We ran r2SCAN+rVV10 on a free-standing (001) slab of tetragonal (P42/nmc) HfO2 with 6 cation layers (HF adsorbed on both surfaces at 2 per 25 Å² each, indexed to lattice parameters 3.6, 3.6 and 5.2 Å) (remark: not checked against measurements; it may have no barrier to the lower form; only metastable) and found that its mean bond length of F bound to 2 cations (at the surface) is 2.11 Å, its mean Bader charge of F bound to 2 cations (at the surface) is -0.77 e, its mean bond length of O bound to 2 cations (at the surface) is 1.98 Å, its mean Bader charge of O bound to 2 cations (at the surface) is -1.23 e, its mean bond length of OH bound to 2 cations (at the surface) is 2.12 Å and its mean Bader charge of OH bound to 2 cations (at the surface) is -0.64 e.